At the r2SCAN+rVV10 + harmonic transition-state theory on rescaled rev-vdW-DF2 geometries and vibrations level, inward hopping of C at the Si termination of NbSi₂(101̄2) (1.0 C/nm², most stable surface site → most stable subsurface site within the top 2.15 Å) (remark: not checked against measurements) shows a rate constant at 200 °C expressed as log₁₀(k/s⁻¹) of -0.7, a rate constant at 300 °C expressed as log₁₀(k/s⁻¹) of 1.7 and a rate constant at 400 °C expressed as log₁₀(k/s⁻¹) of 3.4.